Computed values

1. Ti at the Σ3 (112)[1-10] symmetric tilt grain boundary in fcc Ir, substituting on the most compressed Ir site, one solute atom per 0.72 nm²: DFT (r2SCAN) (remark: this method missed its lab check) segregation energy from a substitutional site in bulk Ir (negative if bound) 0.20 eV